Computed values

According to LAK on r2SCAN geometries, an In atom (bonded to 5 O; to 6 O without the defect; 2.35 Å from the defect) at an O vacancy (charge +2; the missing O was bonded to 3 In; nearest metals In at 2.2 Å, In at 2.3 Å, In at 2.4 Å, Zn at 2.8 Å and Ga at 3.4 Å) in amorphous InGaZnO4 (cooled at 3 K/ps) (remark: such values missed their lab check, which had only other elements; a learned potential made the glass; includes a lasting rearrangement of the glass) has a C_Q(¹¹⁵In) of -157 MHz.